DFT results

When the reaction HfCpCl3 → Hf(C5H5)Cl2* + Cl* (HfCpCl3 = trichloro(cyclopentadienyl)hafnium) at a full inhibitor layer of aniline (bound by aniline → C6H6N* + ½ H2; 5.4 per nm²), less one molecule per cell, on bare Cu(111) (1.48 nm² cell) is calculated with r²SCAN+rVV10, the net Bader charge of the reacting Cu atom at the TS is 0.02 e, the net Bader charge of the reacting Hf atom at the TS is 2.30 e and the net Bader charge of the reacting Cl atom at the TS is -0.71 e.
When Mo_Ni at the (110) APB in nickel monoaluminide (NiAl) (Pm-3m, No. 221) (R = 1/2[1-11], after in-plane sliding away from the ideal structure) is calculated with DFT-r2SCAN, the Q_Bader(Mo), site nearest the fault plane is -2.15 e, the distance between molybdenum and its closest atom, for Mo on the site nearest the fault plane is 2.53 angstrom, the Bader charge of Mo far from the fault is -2.79 e, the distance between Mo and its closest neighboring atom, far from the fault is 2.539 angstrom and the relaxation volume Ω_rel in the bulk-like region distant from the fault is 8.1 Å3.
We ran ωB97X-D3(BJ) on gaseous GeF2Br⁻ (singlet, anion of: bromodifluorogermyl radical) and found that its Hirshfeld charge of the germanium atom is 0.10 e, its Hirshfeld charge q(F) per atom is -0.34 e and its Hirshfeld charge of the bromine atom is -0.42 e.
When the gas-phase dissociative ionization e⁻ + SiCl(NH2)3 → SiCl(NH2)2 + NH2⁺ + 2 e⁻ is calculated with CCSD(T)//ωB97X-D3(BJ) (remark: not checked against measurements), the E_th (thermochemical, 0 K) is 15.92 eV.
We ran DFT-r2SCAN on HfO2 (T phase, P42/nmc symmetry) (in-plane cell vectors of the polar phase's (101) plane scaled by +3% biaxial strain, own orientation of lowest energy) (remark: not checked against measurements; the tetragonal cell is distorted, and is tetragonal only on average) and found that its mean optical dielectric constant is 4.66.
We ran r²SCAN+rVV10 on an O atom (in CH2O2; bonded to H and C) of reacted HCOOH (inserted into a surface Si-Si bond) on dimerized Si(100) (2×1) with a monolayer of Cl, one on each dimer atom (θ = 0.85 nm⁻²) (remark: other products may be lower) and found that its length of the O–H bond is 0.97 angstrom, its length of the O–C bond is 1.40 angstrom and its vertical distance above the highest heavy atom of the adsorbate-free surface is -0.3 angstrom.
When CH3C(CH2)CC(CH2)CH3 on Ru(10-11) is calculated with rev-vdW-DF2, the q_ads (Bader) is -0.69 e, the adsorption-induced work function change at a coverage of one adsorbate per 0.93 nm² is -1.18 eV and the ω_max of the adsorbate (harmonic) is 3024 cm⁻¹.
When the reaction HF(g) → HF(surface, split or whole) on initially bare AlN(10-10), after adsorbing 1.1 HF per nm² (0.93 nm² cell) is calculated with HSE06//r²SCAN+rVV10 (remark: not checked against measurements), the average reaction energy from zero to this coverage is -3.47 eV.
When the ruthenium–vacancy pair (V_Ag–Ru_Ag) in silver (Ag) (in the lowest-energy configuration along its migration path) is calculated with DFT-PBEsol (remark: a rival form or path lies close; this method missed its lab check), the P_min, lowest principal value of the elastic dipole tensor P_ij (P > 0 for expansion) is -6.7 eV, the middle principal value of the elastic dipole tensor P_ij (positive = expands the crystal) is -6.6 eV and the maximum eigenvalue of the elastic dipole tensor P_ij (positive = expansive) is -6.6 eV.
When the reaction Ta(NMe2)5 → Ta(NMe2)4* + NMe2* (Ta(NMe2)5 = pentakis(dimethylamido)tantalum) at a full inhibitor layer of acetic acid (bound by AcOH → C2H3O2* + ½ H2; 7.4 per nm²) on clean W(110) surface (supercell area 1.48 nm², p_gas = 10 Pa) is calculated with transition-state theory on optB88-vdW//r²SCAN+rVV10 (remark: not checked against measurements; a surface atom is drawn up, over an unknown barrier; from a constrained structure, not a true saddle; the final products' energy is unknown; the inhibitors move aside, over an unknown barrier; with estimated vibrations), the log10 of the site-normalised net rate (s⁻¹) at 150 °C, parallel reactions not considered is -85.0, the log10 of the site-normalised net rate (s⁻¹) at 250 °C, parallel reactions not considered is -69.9 and the log10 of the site-normalised net rate (s⁻¹) at 350 °C, parallel reactions not considered is -59.7.
When an O atom (bonded to 1 Ga and 2 Zn at 1.78 to 1.93 Å) in non-crystalline In–Ga–Zn oxide with [In]:[Ga]:[Zn] = 1:1:4 (pristine, quenched model 4) is calculated with HSE06 on r²SCAN geometries (remark: such values missed their lab check; a learned potential made the glass), the nuclear quadrupole coupling constant C_Q of ¹⁷O is 5.01 MHz.
We ran binary-encounter-Bethe (BEB) theory on Hartree-Fock orbitals with an ωB97M-V threshold on gaseous MoO(NMe2) (name: (dimethylamido)oxomolybdenum) (remark: not checked against measurements; Hartree-Fock's electronic state may differ from DFT's) and found that its total electron ionization cross section at 50 eV is 12.4 Å², its total electron ionization cross section at 70 eV is 13.3 Å², its total electron ionization cross section at 100 eV is 13.2 Å², its total electron ionization cross section at 200 eV is 10.8 Å², its total electron ionization cross section at 500 eV is 6.46 Å² and its total electron ionization cross section at 1000 eV is 3.95 Å².